DFT results

[r²SCAN with half a core hole] InGaZnO4 with an amorphous structure, O atom (neighbours Ga at 1.83 Å (which has 4 O), Zn at 2.00 Å (4 O), In at 2.05 Å (4 O)), no defects, quench no. 7, restructured to lower energy, spectral broadening 1 eV, energy calibration based on the experimental peak position of ZnO (remark: not checked against measurements; a learned potential made the glass): O K-edge absorption intensity at the top of peak 1 of 3 (as a cross section) = 0.84 Mb, σ_peak (O K-edge, 2nd of 3 peaks) = 1.14 Mb, O K-edge absorption cross section at the 3rd of 3 peaks = 0.45 Mb